Computed values

optB88-vdW//rev-vdW-DF2 run on acac* + H₂O* → Hacac* + OH* on Rh(111), Hacac: acetylacetone (enol), acac: acetylacetonate (remark: the same calculation in rev-vdW-DF2 missed its lab check; the saddle is mainly another motion than the bond's breaking) finished: energy barrier measured from the isolated adsorbed reactants = 0.28 eV
r²SCAN+rVV10 run on Ce-substituted Pca2₁ Hf₀.₅Zr₀.₅O₂, 6.25% of cation sites, (111) film at -2% biaxial strain, one quasi-random Hf15Zr15Ce2O64 cell, uniform polarization reversal with oxygen crossing the cation planes, through Pbcm (remark: this method missed its lab check; real films switch at far lower fields) finished: ideal coercive field from the steepest point of the switching energy profile, forward = 15.6 MV/cm, intrinsic coercive field from the maximum slope of the switching path, backward = 14.9 MV/cm
RPBE at r²SCAN's lattice run on beta-Si₃N₄, O at an interstitial site, charge 0, Cs symmetry finished: d(O–N) at the defect = 1.526 Å
PBEsol ΔSCF on r²SCAN+rVV10 geometries run on amorphous Al2O3 with 7.2 OH per nm², C atom (in CH2O; bonded to 2 H and O, and to O of the surface) of reacted HCHO (turned into CH3O2 (with OH from the slab, on Al)), coverage 0.90 per nm² (remark: not checked against measurements; one small patch, and a learned potential made the glass; the surface is metastable, as it has a lower form; other products may be lower) finished: ΔEB(C 1s) relative to gaseous HCHO (reference C bound to 2 H and O) = -2.05 eV
LAK ΔSCF on r²SCAN geometries run on InGaZnO₄ in a low-density amorphous state at 4.75 g/cm³, O atom (neighbours Ga at 1.87 Å (which has 4 O), In at 2.09 Å (6 O), In at 2.12 Å (5 O)), defect-free, quenched sample 5 (remark: not checked against measurements; a learned potential made the glass) finished: O 1s binding energy relative to the average for oxygen in the defect-free film = -0.43 eV
r²SCAN+rVV10 run on densified non-crystalline SiO₂, one CO molecule, at one cell's bottleneck, in a ring of 7 Si and 7 O atoms, centred 1.92 Å from the nearest atom of the undisturbed glass, closest contact O to O 2.35 Å, at the transition state (remark: the glass is a bond-switching model) finished: highest harmonic normal-mode frequency of the gas species with the glass network fixed = 2160 1/cm, 2nd highest harmonic frequency from the guest-only partial Hessian = 360 1/cm, rigid-host harmonic frequency ω of guest mode 3 (in descending order of frequency) = 310 1/cm, 4th highest harmonic vibrational wavenumber of the guest in the rigid glass = 290 1/cm, 5th highest harmonic vibrational wavenumber of the guest in the rigid glass = 200 1/cm
r²SCAN+rVV10 run on pristine AlN(101̄0), etch step CH2F2(g) → CH2 (on 1 N) + 2 F (each on 1 Al) (CH2F2 breaking its C-F bond), 0.93 nm² cell finished: ZPE correction to Ea (adsorbed state → TS) = -0.06 eV, transition-state ZPVE relative to that of the separated reactants = -0.02 eV, zero-point energy correction to the adsorption energy prior to reaction = 0.03 eV, ΔE_ZPE for forming the product from the separated reactants = -0.01 eV
PBEsol on rescaled r²SCAN geometries run on TiSi₂ (titanium silicide) (Fddd), N interstitial migration, with a the shortest axis and c the longest (remark: not checked against measurements) finished: migration energy Em within the (001) plane excluding ZPE = 0.89 eV, diffusion barrier in the (001) plane with r2SCAN zero-point correction = 0.85 eV
r²SCAN-D4//ωB97X-D3(BJ) run on the gas-phase ion-pair formation e⁻ + SnMe3(O2CH) → SnMe2(O2CH)⁺ + CH3⁻ + e⁻ (remark: not checked against measurements) finished: thermodynamic threshold energy at 0 K = 9.03 eV
r²SCAN-D4//ωB97X-D3(BJ) run on gas-phase dissociative ionization e⁻ + Si(nPr)(OMe)3 → Si(nPr)(OMe)2 + OCH3⁺ (rearranged) + 2 e⁻ (remark: not checked against measurements) finished: thermodynamic threshold energy at 0 K = 12.32 eV
HSE06-D3(BJ)//r²SCAN+rVV10 with a ωB97M-V cluster correction run on Si(111), with one F on each top Si atom, etch step (*Si)3SiF + HCl(g) → (*Si)2SiClF + *SiH (HCl breaking the Si-Si back bond), 1.15 nm² cell (remark: not checked against measurements) finished: binding energy of the reactant to the surface (negative if bound) = -0.10 eV, ΔE (separated reactants → product) = -0.16 eV
DD-PBE0 on r²SCAN+rVV10 geometries run on Sn-doped anatase TiO₂ (1 Sn replacing Ti per 8 f.u.), (001) film at 0% biaxial strain, space group P-42m (remark: not checked against measurements) finished: calculated E_gap = 3.64 eV
r2SCAN run on Σ5 (310)[001] symmetric tilt coincidence-site-lattice boundary in CsCl-type NiAl with Ru occupying the Ni site, substituting for Ni 2.0 Å from the boundary plane, one solute atom per 0.78 nm² (remark: not checked against measurements) finished: solute segregation energy, referenced to a substitutional site in bulk NiAl (negative values favour segregation) = 0.02 eV
r²SCAN on r²SCAN+rVV10 geometries run on pristine NiSi(010) in the Pnma setting with b as the smallest lattice parameter, C atom (in C2H5Zn; bonded to 3 H and C) of reacted ZnEt2 (split into C2H5Zn (on Ni and Si) and C2H5 (on Si)), coverage 0.44 per nm² (remark: the thin slab distorts; the surface is metastable, as it has a lower form; other products may be lower) finished: ground-state QTAIM charge of C = 0.01 e, Bader charge of C with the core hole (hole charge included) = -1.08 e, Bader electron gain ΔN of the adsorbate in response to core ionization (overestimates the transferred charge) = 0.45
PBE0-D3(BJ)//ωB97X-D3(BJ) run on SiCl⁺ + OH⁻ channel in the electron-impact ion-pair dissociation of gas-phase SiCl(OH) (remark: not checked against measurements) finished: thermodynamic threshold energy at 0 K = 10.99 eV
optB88-vdW//rev-vdW-DF2 run on the reaction PO* → O* + P* on Ir(111) (remark: the same calculation in rev-vdW-DF2 missed its lab check) finished: activation energy from the adsorbed reactant = 1.46 eV
LDA on rescaled PBEsol geometries run on Cu (Fm3̄m), (3 0 1) facet, unreconstructed, vicinal to (100) (remark: not checked against measurements) finished: WF = 4.75 eV; vs experiment: Cu (Fm-3m): work function 4.48 eV (clean surface)
B2GP-PLYP-D3(BJ)//ωB97X-D3(BJ) run on the gas-phase ion-pair formation e⁻ + PO → P⁺ + O⁻ + e⁻ (remark: not checked against measurements) finished: thermodynamic threshold energy at 0 K = 15.01 eV
HSE06 on r²SCAN geometries run on amorphous mixed oxide of indium, gallium and zinc in the atomic proportions 2:2:1, O atom (bonded to 3 Ga; 3.12 Å from the defect) at interstitial H (charge -1; as a hydroxyl; nearest metals Ga at 2.4 Å, Zn at 2.6 Å, Zn at 2.6 Å, In at 2.8 Å and Ga at 2.9 Å) (remark: such values missed their lab check; a learned potential made the glass; it may ionize in a larger cell; metals trap two of the electrons, and in HSE06 such forms are almost never as stable as charge +1) finished: ¹⁷O NMR quadrupolar coupling parameter C_Q = 4.78 MHz
PBEsol run on wurtzite GaN doped with 8.33% Y on the cation sites, stress-free, one quasi-random Ga44Y4N48 cell, uniform polarization reversal through the layered hexagonal structure (remark: not checked against measurements) finished: activation barrier for ferroelectric switching = 391.7 meV per formula unit, relative energy of the reversed state (initial state = 0, dopants not redistributed) = 0.3 meV per formula unit
PBE0-D3(BJ)/SMD//B3LYP-D4 run on aqueous H₂O₂ oxidation, with HF participating, of the Ge–Si bond in a cluster mimicking SiGe (Ge(SiH₃)(OH)₂-SiH₃), 3 further explicit waters, etchant at 1 mol/L, its parts already together, multistep oxidation (remark: this method missed its lab check) finished: ΔG of the reactant complex vs. separated reactants (25 °C) = 9.8 kJ/mol, free energy of TS1 with respect to the isolated reactants at 25 °C (Ge–F formation with 2 H transfers) = 37.7 kJ/mol, Gibbs free energy at 25 °C of adduct intermediate Int1 referenced to the infinitely separated reactants = 37.9 kJ/mol, Gibbs energy of the second transition state relative to the separated reactants (Si-F forms and Ge-F breaks, 25 °C) = 55.1 kJ/mol, Gibbs energy of the second intermediate relative to the separated reactants (with the bond whole, 25 °C) = 40.5 kJ/mol, Gibbs energy of the third activated complex (breaking of the Ge-Si bond and transfer of H) minus that of the separated reactants at 25 °C = 56.5 kJ/mol
PBEsol run on 5-atom tungsten nucleus on the clean MgO(100) surface, unreacted with the surface (remark: the same calculation in r2SCAN+rVV10 missed its lab check; the flat form isn't level) finished: energy of the heaped or upright form less the flat-lying form = -2.30 eV
DD-PBE0 run on fluorine substituting for oxygen in amorphous gallium zinc oxide with Ga:Zn = 2:1, at an O site originally bonded to Ga at 1.83 Å, Ga at 1.94 Å, Zn at 2.09 Å, Fermi level at the conduction band minimum, against ½F2 and ½O2 (remark: a learned potential made the glass; not checked against measurements; one site in one model) finished: E_form, charge state +1 = 0.19 eV, E_form, charge state -1 = 0.26 eV
PBEsol ΔSCF on r²SCAN geometries run on monoclinic ZrO2 (P21/c), Ge on Zr's site, charge 0, atom: Zr with 7 O at 2.04 to 2.29 Å, 3.8 Å from the defect (remark: such values missed their lab check, which had only other elements) finished: binding-energy shift of the Zr 3d photoemission peak from its position in the defect-free material = 0.20 eV